DFT results

Compound, Theory, Remark, Result
TiSi2(010) (Cmcm)/AlInP2(001) (P-4m2) [zincblende (100)] contact, r2SCAN+rVV10 with HSE06 band edges, this method failed a lab check: a barrier's change between two metals on one substrate, φBn 1.00 eV; φBp 1.19 eV
amorphous Hf0.8Si0.2O1.45N0.36–4H-SiC interface, r2SCAN with hybrid band edges, a learned potential made the glass; this method failed a lab check: barrier for electrons, conduction-edge offset (Hf0.8Si0.2O1.45N0.36 relative to 4H-SiC) 0.734 eV
monolayer MoSi2N4 on Al(111), r2SCAN+rVV10 with HSE06 band edges, "this method failed a lab check: a barrier's change between two contacts, against spectra", φBn 0.212 eV; φBp 2.165 eV
"Si(001)–Sc3Si5 interface, with segregated As", r2SCAN with HSE06 band edges, this method failed its lab check, φBn 0.04 eV; φBp 1.08 eV